Simulation summary

crystal & space group & system & method & remark & result \\
\hline
γ-silicon nitride & Fd-3m & under biaxial strain of +1.5% in the (111) plane & MACE-MPA-0 (machine-learned potential) & - & elastic strain energy 10.12 meV per atom; mean biaxial stress (tension positive) 12.37 GPa \\
RhNi2Pt2 & C2/m & - & DFT-PBEsol & - & average volume per atom 13.0 Å³/atom \\
Co3Si & Cmcm & - & DFT (LDA) & - & density of states within about 0.2 eV of the Fermi energy 0.594 states/eV per atom; spin polarization around the Fermi energy -25.82 %; maximum spin magnetic moment on a single atom 1.609 Bohr magnetons \\
SrCaMgGa7 & P-4m2 & - & BEEF-vdW & doubtful: it includes the strain energy of another functional's geometry & ΔHf -0.36 eV per atom \\